First-principles data

| crystal | system | method | remark | sublimation enthalpy at 298 K [kJ/mol] |
|---|---|---|---|---|
| solid Ti(C4H10Se)2Cl4 (C4H10Se has SMILES CC[Se]CC) | molecular crystal, space group P21/c, 4 formula units per primitive cell | r²SCAN-D4//rev-vdW-DF2 | the same calculation in rev-vdW-DF2 missed its lab check on differences between like compounds | 115.0 |
| sublimation Ag2(C10H19N2)2(s) → Ag2(C10H19N2)2(g) (C10H19N2 has SMILES CC(C)(C)N=C1CCC(C)(C)[N-]1) | molecular crystal, space group P21/c, 2 formula units per primitive cell | r²SCAN-D4//rev-vdW-DF2 | the same calculation in rev-vdW-DF2 missed its lab check on differences between like compounds | 146.4 |
| solid Co(C7H10N2)2(C8H5F3NO)2 (C7H10N2 has SMILES CN(C)c1ccncc1, C8H5F3NO has SMILES [O-]C(=Cc1ccccn1)C(F)(F)F) | molecular crystal, space group P-1, 1 formula unit per primitive cell | PBE0-D4//rev-vdW-DF2 | the same calculation in rev-vdW-DF2 missed its lab check on differences between like compounds; a free molecule has an imaginary mode | 202.4 |
| solid Pd(C8H11O2)2 (C8H11O2 has SMILES CC(=O)C1=C([O-])CCCC1) | molecular crystal, space group Pbca, 4 formula units per primitive cell | r²SCAN+rVV10//rev-vdW-DF2 | the same calculation in rev-vdW-DF2 missed its lab check on differences between like compounds | 171.2 |